hydroxylated m-ZrO2(-111) with 4.5 × 10¹⁴ bridging OH/cm², reaction MoCl5 → MoCl4* + Cl* at a full inhibitor layer of acetylacetone (enol) (bound by Hacac + OH* → C5H7O2* + H2O; 3.0 per nm²), at a gas pressure of 10 Pa, in a 1.33 nm² simulation cell / transition-state theory on rev-vdW-DF2//r2SCAN+rVV10 (remark: not checked against measurements; an unconfirmed saddle; the adsorbed precursor is ionized, so this holds only at about one per cell; the product can fall back, so it assumes a further step that takes 1 s; with estimated vibrations) / log10 of the net rate per site in s⁻¹, ignoring competing reactions (250 °C) -19.4 / log10 of the net rate per site in s⁻¹, ignoring competing reactions (400 °C) -18.2 / log10 of the net rate per site in s⁻¹, ignoring competing reactions (550 °C) -17.4
amorphous SiO2 with 4.1 OH per nm², reaction O-H* + MoO2Cl2 → O-MoO2Cl* + HCl at a full inhibitor layer of benzotriazole (bound by benzotriazole + OH* → C6H4N3* + H2O; 2.1 per nm²), 1.45 nm² cell, gas at 10 Pa / transition-state theory on rev-vdW-DF2//r2SCAN+rVV10 (remark: not checked against measurements; one patch of a glass that a learned potential made; the slab has a lower form; with estimated vibrations) / log10 of the net rate per site in s⁻¹, ignoring competing reactions (250 °C) -3.5 / log10 of the net rate per site in s⁻¹, ignoring competing reactions (400 °C) -2.8 / log10 of the net rate per site in s⁻¹, ignoring competing reactions (550 °C) -2.3
bare (111) face of copper, reaction Ru(dmbd)(CO)3 → Ru(CO)3* + dmbd* (Ru(dmbd)(CO)3 = tricarbonyl(2,3-dimethylbutadiene)ruthenium) at a full inhibitor layer of ethanol (bound by EtOH → C2H5O* + ½ H2; 4.7 per nm²), less one molecule per cell,, at a gas pressure of 10 Pa, in a 1.48 nm² simulation cell / transition-state theory on r2SCAN+rVV10 (remark: not checked against measurements; a by-product's leaving isn't counted; from a constrained structure, not a true saddle; the inhibitors move aside, over an unknown barrier; the product can fall back, so it assumes a further step that takes 1 s; with estimated vibrations) / log10 of the net rate per site in s⁻¹, ignoring competing reactions (150 °C) -4.5 / log10 of the net rate per site in s⁻¹, ignoring competing reactions (250 °C) -6.4 / log10 of the net rate per site in s⁻¹, ignoring competing reactions (350 °C) -7.7
clean (001) surface of C54-TiSi2, reaction Hf(NMe2)4 → C8H23HfN4* + H* (by C-H scission; Hf(NMe2)4 = tetrakis(dimethylamido)hafnium) at a full inhibitor layer of (dimethylamino)trimethylsilane (bound by SiMe3(NMe2) → SiC3H9* + C2H6N*; 1.3 per nm²), at a gas pressure of 10 Pa, in a 1.57 nm² simulation cell / transition-state theory on r2SCAN+rVV10 (remark: not checked against measurements; assumes that the H is carried off; the slab has a lower form; with estimated vibrations) / log10 of the net rate per site in s⁻¹, ignoring competing reactions (150 °C) -12.0 / log10 of the net rate per site in s⁻¹, ignoring competing reactions (250 °C) -11.1 / log10 of the net rate per site in s⁻¹, ignoring competing reactions (350 °C) -10.4
a-HfO2 with an OH site density of 6.7 sites/nm², reaction O-[C3H9Si]* + Hf(MeCp)2Me2 → O-Hf(MeCp)2Me* + [C3H9Si]Me (Hf(MeCp)2Me2 = dimethylbis(methylcyclopentadienyl)hafnium) at a full inhibitor layer of (dimethylamino)trimethylsilane (bound by SiMe3(NMe2) + H* → SiC3H9* + C2H7N; 2.5 per nm²), less one molecule per cell,, at a gas pressure of 10 Pa, in a 1.19 nm² simulation cell / transition-state theory on rev-vdW-DF2//r2SCAN+rVV10 (remark: not checked against measurements; a higher saddle may lie on the way; an unconfirmed saddle; one patch of a glass that a learned potential made; with estimated vibrations) / log10 of the net rate per site in s⁻¹, ignoring competing reactions (150 °C) -33.5 / log10 of the net rate per site in s⁻¹, ignoring competing reactions (250 °C) -27.7 / log10 of the net rate per site in s⁻¹, ignoring competing reactions (350 °C) -23.7
a-Al2O3 with an OH site density of 7.2 sites/nm², reaction O-[C4H12NSi]* + Hf(NMe2)4 → O-Hf(NMe2)3* + [C4H12NSi]NMe2 (Hf(NMe2)4 = tetrakis(dimethylamido)hafnium) at a full inhibitor layer of bis(dimethylamino)dimethylsilane (bound by SiMe2(NMe2)2 + H* → SiC4H12N* + C2H7N; 1.8 per nm²), less one molecule per cell,, at a gas pressure of 10 Pa, in a 1.11 nm² simulation cell / transition-state theory on r2SCAN+rVV10 (remark: not checked against measurements; crowded by its periodic images; from a constrained structure, not a true saddle; one patch of a glass that a learned potential made; the slab has a lower form; with estimated vibrations) / log10 of the net rate per site in s⁻¹, ignoring competing reactions (150 °C) -6.7 / log10 of the net rate per site in s⁻¹, ignoring competing reactions (250 °C) -6.5 / log10 of the net rate per site in s⁻¹, ignoring competing reactions (350 °C) -6.3
a-MoO3 with 4.1 OH/nm² (Mo native oxide model), reaction Ru(dmpd)2 → C14H21Ru* + H* (by C-H scission; Ru(dmpd)2 = bis(2,4-dimethylpentadienyl)ruthenium), at a gas pressure of 10 Pa, in a 1.46 nm² simulation cell / transition-state theory on HSE06-D3(BJ)//r2SCAN+rVV10 (remark: r2SCAN+rVV10 missed its lab check on sticking probabilities; a by-product's leaving isn't counted; a structure isn't fully relaxed; from a constrained structure, not a true saddle; includes a surface proton's move; its electronic state is in doubt; one patch of a glass that a learned potential made; the product can fall back, so it assumes a further step that takes 1 s; with estimated vibrations) / log10 of the net rate per site in s⁻¹, ignoring competing reactions (150 °C) -12.1 / log10 of the net rate per site in s⁻¹, ignoring competing reactions (250 °C) -13.3 / log10 of the net rate per site in s⁻¹, ignoring competing reactions (350 °C) -14.1 / log10 of the net rate per site in s⁻¹, ignoring competing reactions (450 °C) -14.6
bare TiN(100), reaction [C4H7O]* + MoO2Cl2 → Cl* + [C4H7O]MoO2Cl* at a full inhibitor layer of butanal (bound by butanal → C4H7O* + ½ H2; 5.6 per nm²), 1.78 nm² cell, gas at 10 Pa / transition-state theory on r2SCAN+rVV10 (remark: not checked against measurements; from a constrained structure, not a true saddle; the product can fall back, so it assumes a further step that takes 1 s; the top may be a constrained point on the way into the layer; with estimated vibrations) / log10 of the net rate per site in s⁻¹, ignoring competing reactions (250 °C) -6.1 / log10 of the net rate per site in s⁻¹, ignoring competing reactions (400 °C) -4.9 / log10 of the net rate per site in s⁻¹, ignoring competing reactions (550 °C) -4.9
bare Co(0001), reaction [C6H17N2Si]* + CoCp2 → C5H5* + [C6H17N2Si]Co(C5H5)* (CoCp2 = bis(cyclopentadienyl)cobalt) at a full inhibitor layer of bis(dimethylamino)dimethylsilane (bound by SiMe2(NMe2)2 → SiC6H17N2* + ½ H2; 0.7 per nm²), 1.47 nm² cell, gas at 10 Pa / transition-state theory on rev-vdW-DF2//r2SCAN+rVV10 (remark: not checked against measurements; the product can fall back, so it assumes a further step that takes 1 s; with estimated vibrations) / log10 of the net rate per site in s⁻¹, ignoring competing reactions (150 °C) -5.7 / log10 of the net rate per site in s⁻¹, ignoring competing reactions (250 °C) -6.9 / log10 of the net rate per site in s⁻¹, ignoring competing reactions (350 °C) -7.9
bare Si(100), with buckled dimers (p(2×2)), reaction Si2H6 → SiH3* + SiH3*, 1.18 nm² cell, gas at 10 Pa / transition-state theory on rev-vdW-DF2//r2SCAN+rVV10 (remark: this method missed its lab check on sticking probabilities; a lower path may exist; an approximate top, which may be no true saddle) / log10 of the net rate per site in s⁻¹, ignoring competing reactions (150 °C) -0.2 / log10 of the net rate per site in s⁻¹, ignoring competing reactions (250 °C) 0.1 / log10 of the net rate per site in s⁻¹, ignoring competing reactions (350 °C) 0.3 / log10 of the net rate per site in s⁻¹, ignoring competing reactions (450 °C) 0.4
bare Mo(110), reaction MoOF4 → MoOF3* + F* at a full inhibitor layer of aniline (bound by aniline → C6H6N* + ½ H2; 2.6 per nm²), less one molecule per cell,, 1.54 nm² cell, gas at 10 Pa / transition-state theory on optB88-vdW//r2SCAN+rVV10 (remark: not checked against measurements; from a constrained structure, not a true saddle; its electronic state is in doubt; the product can fall back, so it assumes a further step that takes 1 s; with estimated vibrations) / log10 of the net rate per site in s⁻¹, ignoring competing reactions (250 °C) 1.7 / log10 of the net rate per site in s⁻¹, ignoring competing reactions (400 °C) 1.3 / log10 of the net rate per site in s⁻¹, ignoring competing reactions (550 °C) 1.1
bare (110) face of tungsten, reaction Hf(NMe2)4 → Hf(NMe2)3* + NMe2* (Hf(NMe2)4 = tetrakis(dimethylamido)hafnium) at a full inhibitor layer of hexanethiol (bound by HexSH → C6H13S* + ½ H2; 6.1 per nm²), at a gas pressure of 10 Pa, in a 1.48 nm² simulation cell / transition-state theory on optB88-vdW//r2SCAN+rVV10 (remark: not checked against measurements; from a constrained structure, not a true saddle; the final products' energy is unknown; the inhibitors move aside, over an unknown barrier; with estimated vibrations) / log10 of the net rate per site in s⁻¹, ignoring competing reactions (150 °C) -157.3 / log10 of the net rate per site in s⁻¹, ignoring competing reactions (250 °C) -128.6 / log10 of the net rate per site in s⁻¹, ignoring competing reactions (350 °C) -109.1
amorphous Si3N4 with surface densities of 4.3 NH2 and 4.3 NH per nm², reaction N-H* + Hf(MeCp)2Me2 → N-Hf(MeCp)2Me* + CH4 (Hf(MeCp)2Me2 = dimethylbis(methylcyclopentadienyl)hafnium) at a full inhibitor layer of acetic acid (bound by AcOH + NH2* → C2H3O2* + NH3; 4.3 per nm²), at a gas pressure of 10 Pa, in a 1.16 nm² simulation cell / transition-state theory on rev-vdW-DF2//r2SCAN+rVV10 (remark: not checked against measurements; a spectator ligand has slipped on or left its metal; its edge-sharing tetrahedra may be unusually reactive; one patch of a glass that a learned potential made; the slab has a lower form; with estimated vibrations) / log10 of the net rate per site in s⁻¹, ignoring competing reactions (150 °C) -25.9 / log10 of the net rate per site in s⁻¹, ignoring competing reactions (250 °C) -21.5 / log10 of the net rate per site in s⁻¹, ignoring competing reactions (350 °C) -18.6
model native oxide of Cu: Cu2O(100), bridging OH coverage 5.6 per nm², reaction O-H* + MoCl5 → O-MoCl4* + HCl at a full inhibitor layer of acetylacetone (enol) (bound by Hacac + OH* → C5H7O2* + H2O; 2.8 per nm²), less one molecule per cell,, at a gas pressure of 10 Pa, in a 1.43 nm² simulation cell / transition-state theory on rev-vdW-DF2//r2SCAN+rVV10 (remark: not checked against measurements; an unconfirmed saddle; with estimated vibrations) / log10 of the net rate per site in s⁻¹, ignoring competing reactions (250 °C) 4.0 / log10 of the net rate per site in s⁻¹, ignoring competing reactions (400 °C) 4.1 / log10 of the net rate per site in s⁻¹, ignoring competing reactions (550 °C) 4.0
bare cubic TaN(100), distorted, reaction Hf(MeCp)2Me(OMe) → Hf(MeCp)2(OMe)* + Me* (Hf(MeCp)2Me(OMe) = methoxo(methyl)bis(methylcyclopentadienyl)hafnium), at a gas pressure of 10 Pa, in a 1.54 nm² simulation cell / transition-state theory on r2SCAN+rVV10 (remark: this method missed its lab check on sticking probabilities; a structure isn't fully relaxed; its electronic state is in doubt; no saddle was found; the ideal slab's distortion is peculiar to this cell; the product can fall back, so it assumes a further step that takes 1 s) / log10 of the net rate per site in s⁻¹, ignoring competing reactions (150 °C) 4.1 / log10 of the net rate per site in s⁻¹, ignoring competing reactions (250 °C) 4.1 / log10 of the net rate per site in s⁻¹, ignoring competing reactions (350 °C) 3.7 / log10 of the net rate per site in s⁻¹, ignoring competing reactions (450 °C) 1.1
OH-terminated a-WO3 (4.1 OH/nm²) as a model for tungsten native oxide, reaction O-H* + MoCl5 → O-MoCl4* + HCl, at a gas pressure of 10 Pa, in a 1.46 nm² simulation cell / transition-state theory on HSE06-D3(BJ)//r2SCAN+rVV10 (remark: r2SCAN+rVV10 missed its lab check on sticking probabilities; a lower path may exist; one patch of a glass that a learned potential made) / log10 of the net rate per site in s⁻¹, ignoring competing reactions (150 °C) -1.2 / log10 of the net rate per site in s⁻¹, ignoring competing reactions (250 °C) 1.1 / log10 of the net rate per site in s⁻¹, ignoring competing reactions (350 °C) 1.0 / log10 of the net rate per site in s⁻¹, ignoring competing reactions (450 °C) 0.9
bare (0001) face of ruthenium, reaction C2H5O* + H2 → EtOH + H* at a full inhibitor layer of ethanol (bound by EtOH → C2H5O* + ½ H2; 5.7 per nm²), at a gas pressure of 10 Pa, in a 1.57 nm² simulation cell / transition-state theory on optB88-vdW//r2SCAN+rVV10 (remark: r2SCAN+rVV10 missed its lab check on layers' densities and losses; a barrierless path may exist; a higher saddle may lie on the way; includes a rearrangement of the surface; the adsorbed molecule has a nearly broken bond; the loss may only thin the layer) / log10 of the net rate per site in s⁻¹, ignoring competing reactions (150 °C) -0.6 / log10 of the net rate per site in s⁻¹, ignoring competing reactions (250 °C) 0.4 / log10 of the net rate per site in s⁻¹, ignoring competing reactions (350 °C) 0.8 / log10 of the net rate per site in s⁻¹, ignoring competing reactions (450 °C) 1.0
a-Ta2O5 with an OH site density of 4.7 sites/nm², reaction O-H* + Ru(PhEt)(Et-chd) → O-Ru(PhEt)(Et-chd·H)* (Ru(PhEt)(Et-chd) = (1-ethyl-1,4-cyclohexadiene)(ethylbenzene)ruthenium), at a gas pressure of 10 Pa, in a 1.27 nm² simulation cell / transition-state theory on HSE06-D3(BJ)//r2SCAN+rVV10 (remark: r2SCAN+rVV10 missed its lab check on sticking probabilities; a lower path may exist; a structure isn't fully relaxed; one patch of a glass that a learned potential made; the path runs on past a lower product; the product can fall back, so it assumes a further step that takes 1 s; the slab has a lower form; with estimated vibrations) / log10 of the net rate per site in s⁻¹, ignoring competing reactions (150 °C) -8.6 / log10 of the net rate per site in s⁻¹, ignoring competing reactions (250 °C) -7.3 / log10 of the net rate per site in s⁻¹, ignoring competing reactions (350 °C) -8.0 / log10 of the net rate per site in s⁻¹, ignoring competing reactions (450 °C) -9.0
a-TiO2 with an OH site density of 4.1 sites/nm², reaction aniline → aniline* (which only swaps a proton with the surface), at a gas pressure of 10 Pa, in a 1.46 nm² simulation cell / transition-state theory on rev-vdW-DF2//r2SCAN+rVV10 (remark: this method missed its lab check on sticking probabilities; one patch of a glass that a learned potential made; other bonds change too; the product can fall back, so it assumes a further step that takes 1 s; the saddle may be that of another motion; the step only swaps a proton, and leaves the molecule whole; with estimated vibrations) / log10 of the net rate per site in s⁻¹, ignoring competing reactions (150 °C) -2.2 / log10 of the net rate per site in s⁻¹, ignoring competing reactions (250 °C) -4.1 / log10 of the net rate per site in s⁻¹, ignoring competing reactions (350 °C) -5.7 / log10 of the net rate per site in s⁻¹, ignoring competing reactions (450 °C) -6.8
native oxide of Co metal (wurtzite CoO(0001) model, 5.7 bridging OH groups per nm²), reaction MoF6 → MoF5* + F*, at a gas pressure of 10 Pa, in a 1.40 nm² simulation cell / transition-state theory on r2SCAN+rVV10 (remark: this method missed its lab check on sticking probabilities; a higher saddle may lie on the way; a lower path may exist; a structure isn't fully relaxed; includes a rearrangement of the surface; other bonds change too; the saddle may be that of another motion) / log10 of the net rate per site in s⁻¹, ignoring competing reactions (150 °C) 4.2 / log10 of the net rate per site in s⁻¹, ignoring competing reactions (250 °C) 4.2 / log10 of the net rate per site in s⁻¹, ignoring competing reactions (350 °C) 4.0 / log10 of the net rate per site in s⁻¹, ignoring competing reactions (450 °C) 3.9
AlN(0001) with 3/4 ML NH2 and 1/4 ML NH3 on the top-layer Al atoms, reaction N-H* + MoOCl4 → N-MoCl4(OH)*, at a gas pressure of 10 Pa, in a 1.00 nm² simulation cell / transition-state theory on HSE06-D3(BJ)//r2SCAN+rVV10 (remark: r2SCAN+rVV10 missed its lab check on sticking probabilities; an electron probably moves on adsorption; its electronic state is in doubt; other bonds change too; the adsorbed molecule is an ion; the polar slab has an unscreened field; the product can fall back, so it assumes a further step that takes 1 s; with estimated vibrations) / log10 of the net rate per site in s⁻¹, ignoring competing reactions (150 °C) -2.3 / log10 of the net rate per site in s⁻¹, ignoring competing reactions (250 °C) -4.3 / log10 of the net rate per site in s⁻¹, ignoring competing reactions (350 °C) -5.9 / log10 of the net rate per site in s⁻¹, ignoring competing reactions (450 °C) -7.0
hydrogen-passivated Si0.5Ge0.5(100)-(2×1) surface with a single H on every dimer atom, reaction Ge-H* + PH3 → Ge-PH2* + H2, at a gas pressure of 10 Pa, in a 1.22 nm² simulation cell / transition-state theory on optB88-vdW//r2SCAN+rVV10 (remark: r2SCAN+rVV10 missed its lab check on sticking probabilities; one random arrangement of the alloy; with estimated vibrations) / log10 of the net rate per site in s⁻¹, ignoring competing reactions (150 °C) -18.7 / log10 of the net rate per site in s⁻¹, ignoring competing reactions (250 °C) -14.9 / log10 of the net rate per site in s⁻¹, ignoring competing reactions (350 °C) -12.3 / log10 of the net rate per site in s⁻¹, ignoring competing reactions (450 °C) -10.4